Simulation summary

We ran r2SCAN+U shifted to the HSE06 gap on CoP2O6 (C2/c) and found that its refractive index n (λ → ∞) is 1.64, its ε∞ is 2.68, its refractive index at 589 nm is 1.65, its static electronic birefringence is 0.026, its Δn(589 nm) is 0.028 and its νd is 71. When RbRu₂(P₂O₇)₂ (P1̄, No. 2) is calculated with r2SCAN, the energy separation to the next valence band of the same spin is 0.03 eV. We ran r2SCAN on Fr₃PdH₅ (P4/mbm, No. 127) and found that its electron effective mass m* is 0.83 m_e. When barium nickel tantalate (Ba₃NiTa₂O₉) (P3̄m1, No. 164) is calculated with r2SCAN+U, the absolute value of the nuclear quadrupole coupling constant of tantalum is 217 MHz and the highest-frequency Ta NQR line is 46.5 MHz. When Co3PtTe8 (C2/m) is calculated with r2SCAN+rVV10, the unscreened plasma frequency is 3.97 eV, the square root of the mean-square Fermi velocity is 5.71 ×10⁵ m/s, the bulk resistivity × electron mean free path is 19.8 ×10⁻¹⁶ Ω m², the minimum plasma frequency is 2.93 eV, the maximum plasma energy ħω_p is 4.51 eV and the resistivity × MFP along the best axis is 15.6 ×10⁻¹⁶ Ω m². We ran r2SCAN+rVV10 on Cd₃MnS₄ (P4̄3m, No. 215) and found that its mean atomic volume is 24.1 Å³ per atom. When La5Y6Sc (C2/m) is calculated with r2SCAN, the computed VBM–CBM gap is 0.00 eV. When Ta3Mn2Fe (P4/mmm) is calculated with r2SCAN, the Ta 5d projected DOS at the Fermi level (states/eV per Ta atom) is 0.45, the Mn 3d projected DOS at the Fermi level (states/eV per Mn atom) is 0.39 and the Fe 3d projected DOS at the Fermi level (states/eV per Fe atom) is 0.82. We ran r2SCAN on BaSrCa₂Pt (P4/mmm, No. 123) and found that its optical reflectivity R at 450 nm is 37 %, its optical reflectivity R at 550 nm is 56 %, its optical reflectivity R at 633 nm is 62 % and its optical reflectivity R at 650 nm is 64 %. We ran r2SCAN on Sr₂Al₆O₁₁ (Pnnm, No. 58) and found that its ratio of bulk modulus to shear modulus is 1.74, its longitudinal sound velocity is 7.58 km s⁻¹, its transverse wave speed cT is 4.33 km s⁻¹, its Debye-averaged speed of sound is 4.81 km s⁻¹, its ΘD is 628 K and its minimum lattice thermal conductivity is 1.7 W m-1 K-1. When Pt3IrO8 (P63mc) is calculated with r2SCAN, the ΔHf is -0.59 eV atom⁻¹. We ran HSE06 on Rb₂Np₂ZrS₆ (C2/m, No. 12) and found that its computed smallest direct band-gap energy Eg,dir is 1.43 eV.